DFT results

We ran SevenNet-0 (machine-learned potential) on V2YLaO6 [No. 31] (sheared by +1.5% between the [001] and [100] axes) and found that its energy relative to the unstrained cell is 0.404 meV/atom and its shear stress is 0.673 GPa.

We ran GGA-PBE on YIn2N3 [Immm] (-0.8% biaxial strain in the (001) plane) and found that its energy relative to the unstrained cell is 2.075 meV/atom and its mean in-plane stress, positive in tension is -2.748 GPa.

When Sr2GaTaO6 (strontium gallium tantalate) [No. 87] (uniaxial strain ε = -1% along [001]) is calculated with PET-OMat-S (machine-learned potential), the energy relative to the unstrained cell is 0.771 meV/atom and the uniaxial stress, positive in tension is -1.916 GPa.

When w-boron arsenide (-1.2% biaxial strain parallel to (0001)) is calculated with GGA-PBE, the energy relative to the unstrained cell is 4.650 meV/atom and the mean in-plane stress, positive in tension is -4.544 GPa.

When LiInTe2 [P3m1] (+0.75% biaxial strain in the (0001) plane) is calculated with PET-MAD-S 1.6 (machine-learned potential), the energy relative to the unstrained cell is 0.687 meV/atom and the mean in-plane stress, positive in tension is 0.441 GPa.

When GaLuPAs [No. 25] (-1.6% biaxial strain parallel to (010)) is calculated with GGA-PBEsol, the energy relative to the unstrained cell is 4.742 meV/atom and the mean in-plane stress, positive in tension is -1.795 GPa.

We ran PET-OMat-S (machine-learned potential) on In5P3As2 [R3m] (-1.2% biaxial strain in the (0001) plane) and found that its energy relative to the unstrained cell is 3.054 meV/atom and its mean in-plane stress, positive in tension is -1.480 GPa.

We ran PBEsol+D3 on rock salt aluminum nitride (uniaxial strain ε = +1% along [111]) and found that its energy relative to the unstrained cell is 1.759 meV/atom and its uniaxial stress, positive in tension is 6.700 GPa.

When HfSSe [P3m1] (+4.5% uniaxial strain along [0001]) is calculated with PET-OMat-S+D3(BJ) (machine-learned potential), the energy relative to the unstrained cell is 4.651 meV/atom and the uniaxial stress, positive in tension is 1.315 GPa.

We ran PET-OMAD-S (machine-learned potential) on Be3HgS2Se2 [No. 25] ((010) in-plane biaxial strain of +2%, no out-of-plane cell relaxation) and found that its energy relative to the unstrained cell is 7.960 meV/atom and its mean in-plane stress, positive in tension is 3.416 GPa.

We ran GGA-PBEsol on TaBiSr2O6 [No. 38] (-1% biaxial strain parallel to (010)) and found that its energy relative to the unstrained cell is 1.093 meV/atom and its mean in-plane stress, positive in tension is -0.876 GPa.

When Ti3WO8 [No. 12] (+1.5% biaxial strain parallel to (010)) is calculated with CHGNet 0.3.0 (machine-learned potential), the energy relative to the unstrained cell is 2.463 meV/atom and the mean in-plane stress, positive in tension is 2.421 GPa.